Simulation summary

Formula & System & Method & Remark & E$_t$ − E$_v$ (-1/-2), 4H-SiC [eV] \\
\hline
Si vacancy near the SiO$_2$/4H-SiC(1$\bar{1}$00) interface & 3.8 Å into the 4H-SiC from interface 2, at a site bonded to 4 C & DFT-r2SCAN & one site in one model; a metastable level in HSE06; the same calculation in HSE06 missed its lab check & 2.01 \\